DFT results

According to hybrid DFT (HSE06), tetragonal Pb3GeTe8 (space group P422, no. 89) has a volume of 31.9 Å³ per atom.
According to hybrid DFT (HSE06), trigonal Pb2H2O2ClBr (space group P3m1, no. 156) has a theoretical band gap of 4.00 eV.
According to DFT (r2SCAN), rhombohedral Cd5STe4 (space group R3m, no. 160) (ε = +1.6% along [1-100], all other strain components zero) has a lowest optical phonon at the zone centre (negative if imaginary) of 21.70 cm⁻¹.
According to optB86b-vdW, BaPtSn2Si (space group I4mm) has a theoretical band gap of 0.00 eV.
At the hybrid DFT (HSE06) level, trigonal Mn2Al2Ge (space group P-3m1, no. 164) (remark: doubtful) shows a lowest optical phonon at the zone centre (negative if imaginary) of 100.1 cm⁻¹.
According to DFT (r2SCAN), tetragonal Ag2CdGeSe4 (space group I-4, no. 82) has a formation energy of -0.38 eV per atom.
According to r2SCAN+D3(BJ), rhombohedral SrMgAl2 (space group R3m, no. 160) has a volume of 26.9 Å³ per atom.
According to DFT (r2SCAN), orthorhombic Ba2CuO3 (space group Immm, no. 71) has a density of states within about 0.4 eV of the Fermi level of 0.133 states/eV per atom and a highest zone-centre vibration of the computed cell of 464.1 cm⁻¹.
According to PET-OMat-S (machine-learned potential), BeHgZnTe3 (space group Imm2) has a volume of 29.3 Å³ per atom.
At the optB88-vdW level, monoclinic InAuAs2 (space group P2/m, no. 10) shows a volume of 23.7 Å³ per atom.
According to r2SCAN+SOC, hexagonal Al7Sb (space group P-6m2, no. 187) has a volume of 17.7 Å³ per atom.
At the DFT (LDA) level, cubic Nb3Ir (space group Pm-3n, no. 223) shows a density of states within about 0.2 eV of the Fermi level of 0.707 states/eV per atom.
According to DFT-PBEsol, tetragonal Cs2CdGeS4 (space group I-4, no. 82) has an elastic constant C13 of 19.05 GPa, an elastic constant C33 of 26.91 GPa, an elastic constant C44 of 9.98 GPa, a Poisson's ratio (Hill average) of 0.335, a longitudinal speed of sound in a polycrystal of 3.201 km/s and a transverse speed of sound in a polycrystal of 1.596 km/s.
According to MACE-MPA-0+D3(BJ) (machine-learned potential), tetragonal In2Al3P5 (space group I-4m2, no. 119) (at 1 GPa) has a lowest optical phonon at the zone centre (negative if imaginary) of 59.24 cm⁻¹.
According to DFT-PBEsol, rhombohedral Mg3Hg2O5 (space group R-3m, no. 166) has a formation energy of -1.71 eV per atom.
According to hybrid DFT (HSE06), Sn7Ge (space group I-42m) has a density of states within about 0.4 eV of the Fermi level of 0.413 states/eV per atom, a highest zone-centre vibration of the computed cell of 148.6 cm⁻¹ and an energy of mixing from Sn and Ge in the I41/amd structure of 13.00 meV/atom.
According to hybrid DFT (HSE06), ilmenite-type MnNiO3 (biaxially strained by -3% in the (0001) plane, cell otherwise fixed) (remark: without LO-TO splitting) has a highest zone-center phonon of 756 cm⁻¹.
According to r2SCAN+D3(BJ), trigonal PtZr2S3Se3 (space group P3m1, no. 156) (remark: without LO-TO splitting) has a highest zone-center phonon of 334 cm⁻¹.
At the DFT-PBEsol level, rhombohedral CoNiGe2Si2 (space group R-3m, no. 166) shows a resistivity times mean free path, ρλ (in the basal plane) of 15.33 10⁻¹⁶ Ω m², a resistivity times mean free path, ρλ (along c) of 17.76 10⁻¹⁶ Ω m², a Poisson's ratio (Hill average) of 0.319, a longitudinal speed of sound in a polycrystal of 6.062 km/s, a transverse speed of sound in a polycrystal of 3.126 km/s and an elastic Debye temperature of 435.4 K.
According to DFT-PBEsol, Rb3AuCl2 (space group Immm) (remark: doubtful) has an electron effective mass of 0.62 electron masses.
According to DFT (LDA), trigonal Mo2TaW2N5 (space group P3m1, no. 156) has a density of states within about 0.2 eV of the Fermi level of 0.426 states/eV per atom.
Measurements on unstrained KNbO3 (Amm2) find a static permittivity of 700 (293 K, approximate value). According to r2SCAN+D3(BJ), rhombohedral KNbO3 (space group R3m) (+2% biaxial strain in the (11-20) plane, other dimensions held) has a static dielectric constant of 25.2.
At the DFT-PBEsol level, orthorhombic Sn3GeO8 (space group Pmmm, no. 47) shows a lowest optical phonon at the zone centre (negative if imaginary) of 84.54 cm⁻¹.
According to LAK, orthorhombic AlB3P2Bi2 (space group Cmm2, no. 35) has a density of states within about 0.2 eV of the Fermi level of 0.321 states/eV per atom.